Calculated properties

Within r²SCAN, SrIr4In2Ge4 (space group I-42m) is found to have a magnetization M of 0.00 Bohr magnetons per atom.
Within r²SCAN, tetragonal ordered IrIn0.5Ga0.5 (space group P4/mmm) is found to have a magnetization M of 0.00 Bohr magnetons per atom.
Cd13TeS12 (space group R-3) was studied in r2SCAN+rVV10, where its magnetization M equals 0.00 Bohr magnetons per atom.
rhombohedral Ti2LaNaO6 (space group R32) was studied in r²SCAN, where its magnetization M equals 0.00 Bohr magnetons per atom.
monoclinic K2H6C3(HCO3)2 (space group C2/c) was studied in r2SCAN+rVV10, where its magnetization M equals 0.00 Bohr magnetons per atom.
K2MgGeS4 (space group Fddd) was studied in r2SCAN+rVV10, where its magnetization M equals 0.00 Bohr magnetons per atom.
ScZrSi3Cl (space group Cmcm) was studied in r²SCAN, where its magnetization M equals 0.00 Bohr magnetons per atom.
KCuHfTe3 (space group Cmcm) was studied in r2SCAN+rVV10, where its magnetization M equals 0.00 Bohr magnetons per atom.
Within HSE06, triclinic Ga7Sc23Pt2O48 (space group P1) is found to have a magnetization M of 0.00 Bohr magnetons per atom.
TlDy4In3Se8 (space group P-6m2) was studied in r2SCAN+rVV10 (remark: 4f moments left out), where its magnetization M equals 0.00 Bohr magnetons per atom.
Within r²SCAN, tetragonal Fe4CoSe4 (space group I4/m) is found to have a magnetization M of 0.00 Bohr magnetons per atom.
Within HSE06, orthorhombic Rb2SiO3 (space group Cmce) is found to have a magnetization M of 0.00 Bohr magnetons per atom.
tetragonal Fe2CaSi2 (space group I4/mmm) was studied in r²SCAN, where its magnetization M equals 0.00 Bohr magnetons per atom.
monoclinic Ti6BN3 (space group P21/m) was studied in r²SCAN (remark: the magnetic order is undecided), where its magnetization M equals 0.03 Bohr magnetons per atom.
rhombohedral SnS (space group R-3m) was studied in HSE06+D3, where its magnetization M equals 0.00 Bohr magnetons per atom.
Ta6W5Sb2 (space group P4/mmm) was studied in r²SCAN, where its magnetization M equals 0.00 Bohr magnetons per atom.